Calculated properties

At the r2SCAN level, KTiCd5 in P3m1 shows a ρ of 6.35 g/cm³, an energy relative to competing phases of 69 meV atom⁻¹, a cohesive energy (E_coh) of 1.60 eV atom⁻¹ and an electronic density of states at the Fermi level N(E_F) of 0.48 per eV per atom.

At the r2SCAN+rVV10 level, Mn₃MoNbP₅ in No. 26 (remark: the magnetic order is undecided) shows a maximum local magnetic moment of 3.16 μB, a spontaneous magnetization of 0.00 T, an absolute spin polarisation at the Fermi level of 0.00 % and an energy of the lowest non-ferromagnetic order relative to the ferromagnetic state of -2 meV per magnetic atom.

At the r2SCAN+rVV10 level, Zn₂Mg₂SiN₄ in No. 61 shows a heat of formation of -0.80 eV atom⁻¹.

According to HSE06, CsGe in No. 218 has a calculated band gap of 1.95 eV.

According to r2SCAN, ZnSiO₃ in No. 194 has a magnetization M of 0.00 μB per atom.

At the r2SCAN+U level, V₂GaO₄ in No. 109 shows a shear modulus μ of 79 GPa and an elastic modulus (E) of 211 GPa.

According to r2SCAN, IrCu₂O₄ in No. 91 has a ρ of 8.43 g/cm³, an energy relative to competing phases of 136 meV atom⁻¹, a cohesive energy (E_coh) of 4.46 eV atom⁻¹ and an electronic density of states at the Fermi level N(E_F) of 0.38 per eV per atom.

At the r2SCAN+rVV10 level, PtLaPO in No. 139 shows a magnetization M of 0.00 μB per atom.